Simulation summary

Q: What does r2SCAN+rVV10 give for the added Zr atom (originally bonded to 6 F) carrying 1 hfac (the surface has 1 F fewer) on β-ZrF4(100) with one added ZrF4 unit (1.54 nm² cell)?
A: The Bader charge of the Zr atom is 2.85 e, the net Bader charge of all ligands is -0.64 e, the outward displacement Δz of the zirconium atom is 0.08 Å, the minimum Zr-surface bond length is 2.09 Å and the residual coordination number of the Zr atom to the surface is 4.

Task: estimate the r2SCAN+rVV10 result for a top Zr atom (originally bonded to 6 O) carrying 2 CH3COO (the surface has 2 H on its O atoms) on bare monoclinic ZrO2(-111) (1.33 nm² cell) (remark: a state may be metastable).
Answer: Bader charge of the Zr atom 2.71 e, net Bader charge of all ligands -1.50 e, outward displacement Δz of the zirconium atom 0.01 Å, minimum Zr-surface bond length 2.08 Å and residual coordination number of the Zr atom to the surface 5

Q: What does HSE06 give for Mo-site Zr in free-standing 2H-MoSe2 single layer (remark: such sites, shapes and spins missed their lab check)?
A: The Bader charge on Zr (q = -1) is 1.79 e, the spin magnetic moment per supercell, charge state -2 is 0.0 μB, the separation between the Zr atom and its closest neighbour, Se, for q = -2 is 2.63 Å and the Bader charge on Zr (q = -2) is 1.78 e.

Q: What does r2SCAN+rVV10 give for a top Zr atom (originally bonded to 6 F) carrying 4 hfac (the surface has 4 F fewer) on β-ZrF4 (-111) surface (1.80 nm^2 surface supercell) (remark: crowded by its periodic images)?
A: The Bader charge of the Zr atom is 2.77 e, the net Bader charge of all ligands is -2.78 e, the outward displacement Δz of the zirconium atom is 3.92 Å and the residual coordination number of the Zr atom to the surface is 0.0.

Q: What does r2SCAN+rVV10 give for the Zr_In defect in zinc blende indium antimonide?
A: The Q_Bader(Zr), q = +1 is 1.58 e.

Q: What does r²SCAN give for the Zr_Sc defect in ScAl7N8 [Cm] (ordered alloy)?
A: The Q_Bader(Zr), q = +1 is 2.30 e.

Task: estimate the r²SCAN result for the Zr_Sr defect in cubic perovskite strontium titanate.
Answer: Q_Bader(Zr), q = +2 2.64 e

Q: What does r²SCAN give for Zr on Ti's site in anatase TiO2 [I41/amd] (remark: this charge state isn't settled)?
A: The Q_Bader(Zr), q = +2 is 2.69 e.